Computed values

formula; symmetry; case; theory; remark; result
diamond cubic Si; Fd3̄m; Au–Ga complex (Au_{Si}–Ga_{Si}), charge -1, spin 1/2, about Cs symmetry, nucleus: Si with 4 Si at 2.35 to 2.37 Å, 2.36 Å from the atom with the most spin, mean of 2 alike; r2SCAN on HSE06 geometries; -; local spin population from Voronoi analysis 0.036 electrons
diamond-cubic Ge; Fd3̄m; Sn–H complex (Sn_{Ge}–Hᵢ), at the measured lattice, charge 0, spin 1/2, about C3v symmetry, nucleus: Ge with 4 Ge at 2.44 to 2.45 Å and 1 H at 2.77 Å, 3.97 Å from the atom with the most spin, mean of 3 alike; HSE06 hybrid DFT; "this charge is never the stable one; sensitive to the k-mesh"; "local spin population from Voronoi analysis 0.046 electrons; PAW-sphere s spin population of the atom 0.007 electrons; integrated p spin density inside the atomic PAW sphere 0.025 electrons"
rutile SnO₂; P4₂/mnm; Cr substituting for Sn, charge 0, spin 1, about D2h symmetry, nucleus: Sn with 6 O at 2.06 to 2.08 Å, 3.69 Å from the atom with the most spin, mean of 4 alike; HSE06 hybrid DFT; -; "local spin population from Voronoi analysis 0.001 electrons; PAW-sphere s spin population of the atom 0.001 electrons; integrated p spin density inside the atomic PAW sphere 0.001 electrons"
monoclinic HfO2; P21/c; Nb on Hf's site next to interstitial F, charge +1, spin 1/2, about C1 symmetry, nucleus: Hf with 7 O at 2.04 to 2.24 Å, 4.23 Å from the atom with the most spin; PBEsol on HSE06 geometries; -; local spin population from Voronoi analysis 0.006 electrons
HfZrO4; Pc; W on Hf's site next to Y on Hf's site, polar orthorhombic phase, Hf and Zr in alternate (001) planes, charge 0, spin 1/2, about C1 symmetry, nucleus: Hf with 7 O at 2.08 to 2.22 Å, 3.75 Å from the atom with the most spin; HSE06 hybrid DFT; -; "local spin population from Voronoi analysis 0.002 electrons; d-projected spin magnetization within the atom's PAW sphere 0.002 electrons"
4H-SiC; -; interstitial Mo atom, 4H polytype, charge +1, spin 1/2, about C3v symmetry, nucleus: Si with 4 C at 1.83 to 1.88 Å, 3.99 Å from the atom with the most spin, mean of 3 alike; r2SCAN on HSE06 geometries; -; local spin population from Voronoi analysis 0.005 electrons
hafnon (HfSiO₄); -; B–F complex (B_{Si}–F_{O}), charge +1, spin 1/2, about Cs symmetry, nucleus: Hf with 8 O at 2.04 to 2.38 Å, 2.38 Å from the atom with the most spin; DD-PBE0 on HSE06 geometries; -; local spin population from Voronoi analysis -0.006 electrons
monoclinic ZrO₂; P2₁/c; Nb–Si complex (Nb_{Zr}–Si_{Zr}), charge 0, spin 1/2, about C1 symmetry, nucleus: Nb with 7 O at 2.00 to 2.51 Å, part of the defect and with the most spin; r2SCAN on HSE06 geometries; -; local spin population from Voronoi analysis 0.711 electrons
α-GaN; -; Cd–Mg complex (Cd_{Ga}–Mg_{Ga}), charge 0, spin 1, about Cs symmetry, nucleus: Cd with 4 N at 2.12 to 2.21 Å, part of the defect, 2.21 Å from the atom with the most spin; HSE06 hybrid DFT; -; "local spin population from Voronoi analysis 0.081 electrons; PAW-sphere s spin population of the atom -0.034 electrons; integrated p spin density inside the atomic PAW sphere 0.059 electrons; d-projected spin magnetization within the atom's PAW sphere 0.076 electrons; f component of the site's PAW-sphere spin magnetisation 0.006 electrons"
diamond (C); -; Be–Mg complex (Be_{C}–Mg_{C}), charge 0, spin 1, about C3v symmetry, nucleus: C with 4 C at 1.54 to 1.55 Å, 2.52 Å from the atom with the most spin, mean of 3 alike; r2SCAN on HSE06 geometries; -; local spin population from Voronoi analysis 0.011 electrons
wurtzite AlN; P63mc; Si on Al's site next to a vacancy of Al, charge 0, spin 1, about C1 symmetry, nucleus: Si with 4 N at 1.69 to 1.80 Å, part of the defect, 5.01 Å from the atom with the most spin; PBEsol on HSE06 geometries; -; local spin population from Voronoi analysis 0.001 electrons
alpha-Al₂O₃; R3̄c; Zn–vacancy complex (Zn_{Al}–V_{O}), charge 0, spin 1/2, about C1 symmetry, nucleus: O with 3 Al at 1.80 to 1.94 Å and 1 Zn at 2.17 Å, 2.17 Å from the atom with the most spin; r2SCAN on HSE06 geometries; -; local spin population from Voronoi analysis 0.033 electrons
cubic Y₂O₃; Ia3̄; Zr–Zr complex (Zr_{Y}–Zr_{Y}), charge -1, spin 1/2, on the Y site with 6 O at a mean 2.28 Å and the Y site with 6 O at a mean 2.28 Å, about C1 symmetry, nucleus: Y with 6 O at 2.25 to 2.36 Å, 3.76 Å from the atom with the most spin; PBEsol on HSE06 geometries; -; local spin population from Voronoi analysis 0.067 electrons
alpha-quartz SiO₂; P3₂21; B–Na complex (B_{Si}–Naᵢ), charge +1, spin 1/2, about C1 symmetry, nucleus: Si with 4 O at 1.59 to 1.67 Å, 1.67 Å from the atom with the most spin; DD-PBE0 on HSE06 geometries; not fully relaxed; local spin population from Voronoi analysis -0.005 electrons